## bare Cu(111), reaction [C4H9S]* + Ta(NtBu)(NMe2)3 → NMe2* + [C4H9S]Ta(NtBu)(NMe2)2* (Ta(NtBu)(NMe2)3 = (tert-butylimido)tris(dimethylamido)tantalum) at a full inhibitor layer of butanethiol (bound by BuSH → C4H9S* + ½ H2; 6.1 per nm²), less one molecule per cell,, 1.48 nm² cell
r2SCAN+rVV10 results
remark: a surface atom is drawn up, over an unknown barrier; an inhibitor lifts off the surface, over an unknown barrier; an unconfirmed saddle; includes a rearrangement of the surface
TS bond length of the reacting Ta–S pair: 2.66 Å
TS bond length of the reacting Ta–N pair: 3.03 Å
TS bond length of the reacting N–Cu pair: 1.81 Å
TS bond length of the reacting S–Cu pair: 2.11 Å

## W(110) (clean surface), reaction [C4H9S]* + TaCl5 → Cl* + [C4H9S]TaCl4 at a full inhibitor layer of butanethiol (bound by BuSH → C4H9S* + ½ H2; 6.1 per nm²), less one molecule per cell,, surface cell area 1.48 nm²
r2SCAN+rVV10 results
remark: other bonds change too; the reference layer relaxed to a lower form
TS bond length of the reacting Ta–S pair: 2.84 Å
TS bond length of the reacting Ta–Cl pair: 2.44 Å
TS bond length of the reacting Cl–W pair: 2.50 Å
TS bond length of the reacting S–W pair: 3.77 Å